Computed values

We ran r²SCAN on the Ga_Al-N_O associate in α-Al2O3 [No. 167] (q = +3, point group C1) and found that its average distance between the defect N atom and 2 neighboring O atoms is 1.497 angstrom and its total spin moment m_spin is 0 μ_B.

We ran PBEsol at r2SCAN's lattice on the N_O-Sc_Hf associate in ordered Hf0.5Zr0.5O2 [No. 7] (polar o-phase, alternating Hf/Zr (001) layers, q = +3, 3-coordinate O site, defect point group C1) and found that its average distance between the defect N atom and 2 neighboring O atoms is 1.358 angstrom.